HCl adsorbed on bare NiSi(010), in the setting Pnma, whose b is the shortest axis, coverage 0.89 per nm², intact by r2SCAN+rVV10 (remark: the thin slab distorts; the surface is metastable, as it has a lower form; at best metastable, as a reacted form is lower in r2SCAN+rVV10) => shortest bond from adsorbate Cl to surface Ni 2.50 Å, largest change in Cl-H bond length on adsorption 0.010 Å